* C$_{18}$H$_{21}$O$_{6}$P [P1]: r2SCAN+rVV10 24 component of the elastic stiffness tensor in Voigt notation -0.8 GPa, 25 component of the elastic stiffness tensor in Voigt notation -0.4 GPa, 26 component of the elastic stiffness tensor in Voigt notation -2.5 GPa, 34 component of the elastic stiffness tensor in Voigt notation -2.5 GPa, 35 component of the elastic stiffness tensor in Voigt notation -0.1 GPa, 36 component of the elastic stiffness tensor in Voigt notation 0.0 GPa
* YMg$_{2}$Au$_{8}$ [C2/m]: DFT (r2SCAN) 11 component of the elastic stiffness tensor in Voigt notation 158 GPa, 12 component of the elastic stiffness tensor in Voigt notation 96.7 GPa, 13 component of the elastic stiffness tensor in Voigt notation 88.1 GPa, 22 component of the elastic stiffness tensor in Voigt notation 139 GPa, 23 component of the elastic stiffness tensor in Voigt notation 101 GPa, 33 component of the elastic stiffness tensor in Voigt notation 155 GPa
* HP-KB$_{3}$O$_{5}$: DFT (r2SCAN) 11 component of the elastic stiffness tensor in Voigt notation 133 GPa, 12 component of the elastic stiffness tensor in Voigt notation 44.3 GPa, 13 component of the elastic stiffness tensor in Voigt notation 46.2 GPa, 22 component of the elastic stiffness tensor in Voigt notation 199 GPa, 23 component of the elastic stiffness tensor in Voigt notation 26.0 GPa, 33 component of the elastic stiffness tensor in Voigt notation 138 GPa
* ordered InSb$_{0.5}$P$_{0.5}$ [Cm]: r2SCAN+rVV10 44 component of the elastic stiffness tensor in Voigt notation 32.4 GPa, 55 component of the elastic stiffness tensor in Voigt notation 28.2 GPa, 66 component of the elastic stiffness tensor in Voigt notation 21.3 GPa, 15 component of the elastic stiffness tensor in Voigt notation 2.6 GPa, 25 component of the elastic stiffness tensor in Voigt notation 7.2 GPa, 35 component of the elastic stiffness tensor in Voigt notation -10.5 GPa
* Mg3WN4 [Pmn21]: DFT (r2SCAN) 11 component of the elastic stiffness tensor in Voigt notation 229 GPa, 12 component of the elastic stiffness tensor in Voigt notation 102 GPa, 13 component of the elastic stiffness tensor in Voigt notation 92.0 GPa, 22 component of the elastic stiffness tensor in Voigt notation 227 GPa, 23 component of the elastic stiffness tensor in Voigt notation 90.9 GPa, 33 component of the elastic stiffness tensor in Voigt notation 162 GPa
* LaAgBiSb [P4/nmm]: r2SCAN+rVV10 11 component of the elastic stiffness tensor in Voigt notation 119 GPa, 12 component of the elastic stiffness tensor in Voigt notation 54.6 GPa, 13 component of the elastic stiffness tensor in Voigt notation 43.9 GPa, 33 component of the elastic stiffness tensor in Voigt notation 80.6 GPa, 44 component of the elastic stiffness tensor in Voigt notation 34.8 GPa, 66 component of the elastic stiffness tensor in Voigt notation 51.2 GPa
* Mg$_{2}$CuGa$_{3}$ [Pmm2]: DFT (r2SCAN) 44 component of the elastic stiffness tensor in Voigt notation 45.4 GPa, 55 component of the elastic stiffness tensor in Voigt notation 4.2 GPa, 66 component of the elastic stiffness tensor in Voigt notation 18.6 GPa
* Mg$_{5}$AuGa$_{2}$ [Pbam]: DFT (r2SCAN) 11 component of the elastic stiffness tensor in Voigt notation 86.9 GPa, 12 component of the elastic stiffness tensor in Voigt notation 35.6 GPa, 13 component of the elastic stiffness tensor in Voigt notation 29.8 GPa, 22 component of the elastic stiffness tensor in Voigt notation 81.6 GPa, 23 component of the elastic stiffness tensor in Voigt notation 45.3 GPa, 33 component of the elastic stiffness tensor in Voigt notation 103 GPa
* Zr$_{2}$RuSi$_{2}$ [C2/m]: DFT (r2SCAN) 44 component of the elastic stiffness tensor in Voigt notation 113 GPa, 55 component of the elastic stiffness tensor in Voigt notation 101 GPa, 66 component of the elastic stiffness tensor in Voigt notation 114 GPa, 15 component of the elastic stiffness tensor in Voigt notation -7.1 GPa, 25 component of the elastic stiffness tensor in Voigt notation 7.3 GPa, 35 component of the elastic stiffness tensor in Voigt notation 15.2 GPa
* ilmenite LiNbO$_{3}$: DFT (r2SCAN) 15 component of the elastic stiffness tensor in Voigt notation -7.4 GPa
* C$_{7}$H$_{8}$ClNO$_{6}$ [P$\bar{1}$]: r2SCAN+rVV10 11 component of the elastic stiffness tensor in Voigt notation 30.2 GPa, 12 component of the elastic stiffness tensor in Voigt notation 21.3 GPa, 13 component of the elastic stiffness tensor in Voigt notation 10.3 GPa, 22 component of the elastic stiffness tensor in Voigt notation 30.1 GPa, 23 component of the elastic stiffness tensor in Voigt notation 11.9 GPa, 33 component of the elastic stiffness tensor in Voigt notation 28.1 GPa
* LiTi$_{2}$O$_{4}$ [C2/m]: r2SCAN+U 11 component of the elastic stiffness tensor in Voigt notation 259 GPa, 12 component of the elastic stiffness tensor in Voigt notation 72.5 GPa, 13 component of the elastic stiffness tensor in Voigt notation 95.9 GPa, 22 component of the elastic stiffness tensor in Voigt notation 332 GPa, 23 component of the elastic stiffness tensor in Voigt notation 94.9 GPa, 33 component of the elastic stiffness tensor in Voigt notation 250 GPa
* Sr$_{2}$SiS$_{8}$O$_{28}$ [P2$_{1}$/c]: DFT (r2SCAN) 11 component of the elastic stiffness tensor in Voigt notation 42.6 GPa, 12 component of the elastic stiffness tensor in Voigt notation 14.1 GPa, 13 component of the elastic stiffness tensor in Voigt notation 11.5 GPa, 22 component of the elastic stiffness tensor in Voigt notation 45.5 GPa, 23 component of the elastic stiffness tensor in Voigt notation 17.0 GPa, 33 component of the elastic stiffness tensor in Voigt notation 44.5 GPa
* Mn5Ir [Amm2]: DFT (r2SCAN) 44 component of the elastic stiffness tensor in Voigt notation 63.2 GPa, 55 component of the elastic stiffness tensor in Voigt notation 35.5 GPa, 66 component of the elastic stiffness tensor in Voigt notation 56.6 GPa
* ZrPd2Si2 [Cmc21]: DFT (r2SCAN) 44 component of the elastic stiffness tensor in Voigt notation 66.4 GPa, 55 component of the elastic stiffness tensor in Voigt notation 79.0 GPa, 66 component of the elastic stiffness tensor in Voigt notation 86.1 GPa
* C$_{14}$H$_{13}$N$_{5}$OZn [P$\bar{1}$]: r2SCAN+rVV10 44 component of the elastic stiffness tensor in Voigt notation 4.7 GPa, 55 component of the elastic stiffness tensor in Voigt notation 5.2 GPa, 66 component of the elastic stiffness tensor in Voigt notation 7.3 GPa, 14 component of the elastic stiffness tensor in Voigt notation -0.1 GPa, 15 component of the elastic stiffness tensor in Voigt notation 0.0 GPa, 16 component of the elastic stiffness tensor in Voigt notation 2.5 GPa
* NaFe$_{3}$(SO$_{4}$)$_{2}$(OH)$_{6}$ [C2]: r2SCAN+U 11 component of the elastic stiffness tensor in Voigt notation 79.7 GPa, 12 component of the elastic stiffness tensor in Voigt notation 33.0 GPa, 13 component of the elastic stiffness tensor in Voigt notation 33.2 GPa, 22 component of the elastic stiffness tensor in Voigt notation 146 GPa, 23 component of the elastic stiffness tensor in Voigt notation 42.6 GPa, 33 component of the elastic stiffness tensor in Voigt notation 134 GPa
* Ho$_{2}$Ru$_{3}$Ge$_{5}$ [Ibam]: DFT (r2SCAN) 44 component of the elastic stiffness tensor in Voigt notation 91.7 GPa, 55 component of the elastic stiffness tensor in Voigt notation 60.1 GPa, 66 component of the elastic stiffness tensor in Voigt notation 71.4 GPa
* Na2LiAlF6 [P21/c]: DFT (r2SCAN) 44 component of the elastic stiffness tensor in Voigt notation 49.1 GPa, 55 component of the elastic stiffness tensor in Voigt notation 42.8 GPa, 66 component of the elastic stiffness tensor in Voigt notation 27.4 GPa, 15 component of the elastic stiffness tensor in Voigt notation 1.9 GPa, 25 component of the elastic stiffness tensor in Voigt notation -0.5 GPa, 35 component of the elastic stiffness tensor in Voigt notation 1.6 GPa
* Sr$_{2}$Zn$_{3}$AlSn$_{4}$ [P$\bar{4}$m2]: DFT (r2SCAN) 11 component of the elastic stiffness tensor in Voigt notation 69.1 GPa, 12 component of the elastic stiffness tensor in Voigt notation 58.3 GPa, 13 component of the elastic stiffness tensor in Voigt notation 29.3 GPa, 33 component of the elastic stiffness tensor in Voigt notation 106 GPa, 44 component of the elastic stiffness tensor in Voigt notation 35.7 GPa, 66 component of the elastic stiffness tensor in Voigt notation 22.8 GPa
* C$_{14}$H$_{20}$Cl$_{2}$N$_{2}$Na$_{2}$O$_{7}$S$_{2}$ [C2]: r2SCAN+rVV10 44 component of the elastic stiffness tensor in Voigt notation 8.2 GPa, 55 component of the elastic stiffness tensor in Voigt notation 13.3 GPa, 66 component of the elastic stiffness tensor in Voigt notation 6.8 GPa, 15 component of the elastic stiffness tensor in Voigt notation 0.9 GPa, 25 component of the elastic stiffness tensor in Voigt notation -0.5 GPa, 35 component of the elastic stiffness tensor in Voigt notation 5.6 GPa
* rock-salt YN [Fm$\bar{3}$m]: DFT (r2SCAN) 11 component of the elastic stiffness tensor in Voigt notation 336 GPa, 12 component of the elastic stiffness tensor in Voigt notation 86.5 GPa, 44 component of the elastic stiffness tensor in Voigt notation 132 GPa
* Tb3Ru2Ge3 [Cmcm]: DFT (r2SCAN) 44 component of the elastic stiffness tensor in Voigt notation 52.6 GPa, 55 component of the elastic stiffness tensor in Voigt notation 60.0 GPa, 66 component of the elastic stiffness tensor in Voigt notation 70.9 GPa
* TiNbS$_{4}$ [C2/m]: r2SCAN+rVV10 44 component of the elastic stiffness tensor in Voigt notation 60.8 GPa, 55 component of the elastic stiffness tensor in Voigt notation 38.8 GPa, 66 component of the elastic stiffness tensor in Voigt notation 21.8 GPa, 15 component of the elastic stiffness tensor in Voigt notation -10.1 GPa, 25 component of the elastic stiffness tensor in Voigt notation -5.8 GPa, 35 component of the elastic stiffness tensor in Voigt notation -41.6 GPa
* MnNi5 [Amm2]: DFT (r2SCAN) 11 component of the elastic stiffness tensor in Voigt notation 366 GPa, 12 component of the elastic stiffness tensor in Voigt notation 110 GPa, 13 component of the elastic stiffness tensor in Voigt notation 104 GPa, 22 component of the elastic stiffness tensor in Voigt notation 300 GPa, 23 component of the elastic stiffness tensor in Voigt notation 149 GPa, 33 component of the elastic stiffness tensor in Voigt notation 314 GPa
* Ge2SiSe4 [P21/c]: r2SCAN+rVV10 11 component of the elastic stiffness tensor in Voigt notation 35.2 GPa, 12 component of the elastic stiffness tensor in Voigt notation 8.8 GPa, 13 component of the elastic stiffness tensor in Voigt notation 18.9 GPa, 22 component of the elastic stiffness tensor in Voigt notation 26.1 GPa, 23 component of the elastic stiffness tensor in Voigt notation 14.5 GPa, 33 component of the elastic stiffness tensor in Voigt notation 33.7 GPa
* Cs$_{8}$Ga$_{11}$Cl [R$\bar{3}$c]: DFT (r2SCAN) 11 component of the elastic stiffness tensor in Voigt notation 25.6 GPa, 12 component of the elastic stiffness tensor in Voigt notation 8.2 GPa, 13 component of the elastic stiffness tensor in Voigt notation 8.6 GPa, 33 component of the elastic stiffness tensor in Voigt notation 21.8 GPa, 44 component of the elastic stiffness tensor in Voigt notation 10.6 GPa, 14 component of the elastic stiffness tensor in Voigt notation 0.7 GPa
* Ca3Ga2Si4 [C2/m]: DFT (r2SCAN) 44 component of the elastic stiffness tensor in Voigt notation 45.9 GPa, 55 component of the elastic stiffness tensor in Voigt notation 38.2 GPa, 66 component of the elastic stiffness tensor in Voigt notation 38.2 GPa, 15 component of the elastic stiffness tensor in Voigt notation -28.7 GPa, 25 component of the elastic stiffness tensor in Voigt notation -13.6 GPa, 35 component of the elastic stiffness tensor in Voigt notation -15.6 GPa
* Heusler Ru$_{2}$FeSi: DFT (r2SCAN) 11 component of the elastic stiffness tensor in Voigt notation 444 GPa, 12 component of the elastic stiffness tensor in Voigt notation 183 GPa, 44 component of the elastic stiffness tensor in Voigt notation 142 GPa
* Ba2Sr2PdAu2 [C2/m]: DFT (r2SCAN) 11 component of the elastic stiffness tensor in Voigt notation 44.1 GPa, 12 component of the elastic stiffness tensor in Voigt notation 17.7 GPa, 13 component of the elastic stiffness tensor in Voigt notation 19.5 GPa, 22 component of the elastic stiffness tensor in Voigt notation 41.6 GPa, 23 component of the elastic stiffness tensor in Voigt notation 19.8 GPa, 33 component of the elastic stiffness tensor in Voigt notation 41.3 GPa
* YRh6P4 [P-6]: DFT (r2SCAN) 11 component of the elastic stiffness tensor in Voigt notation 330 GPa, 12 component of the elastic stiffness tensor in Voigt notation 131 GPa, 13 component of the elastic stiffness tensor in Voigt notation 137 GPa, 33 component of the elastic stiffness tensor in Voigt notation 241 GPa, 44 component of the elastic stiffness tensor in Voigt notation 0.0 GPa
* SrRh$_{2}$Bi$_{2}$ [P2$_{1}$/m]: DFT (r2SCAN) 44 component of the elastic stiffness tensor in Voigt notation 19.8 GPa, 55 component of the elastic stiffness tensor in Voigt notation 22.5 GPa, 66 component of the elastic stiffness tensor in Voigt notation 6.9 GPa, 15 component of the elastic stiffness tensor in Voigt notation 4.9 GPa, 25 component of the elastic stiffness tensor in Voigt notation -4.3 GPa, 35 component of the elastic stiffness tensor in Voigt notation -0.3 GPa